Simulation summary

Cu8Pt3IrTe7I8 [Cm], (001) surface, slab: large by DFT-r2SCAN => H adsorption energy (r2SCAN) -0.20 eV, S adsorption energy (r2SCAN) 0.81 eV, hydrogen adsorption energy minus sulfur adsorption energy with the r2SCAN meta-GGA functional -1.01 eV
Sc₂WO₆ [P4₂/mnm, #136] by DFT-r2SCAN => shear elastic modulus 94 GPa, Young's modulus E 244 GPa
La₃Zn₃As₃N₂ [P2₁/m, #11] by r2SCAN+rVV10 => incompressibility 66 GPa
TlTc₂O₈ [P-1, #2] by r2SCAN+rVV10 => shear elastic modulus 10 GPa, Young's modulus E 26 GPa
Rb4AsBr3 [P21], (10-1) surface by r2SCAN+rVV10 => surface energy γ 0.19 J m⁻²
CuZnScO3 [R3m] by DFT-HSE06 => calculated minimum direct energy gap 3.86 eV, theoretical density 4.91 g/cc, ΔE vs. competing phases 3 meV atom⁻¹
double perovskite La₂MgGeO₆ by DFT-HSE06 => calculated minimum direct energy gap 6.11 eV, calculated fundamental gap including spin–orbit effects 5.98 eV
Ti₇Nb₂N₉ [Fm-3m, #225], neutral vacant N site (Va_N) by DFT-r2SCAN => change in total cell magnetization due to one vacancy 0.00 μ_B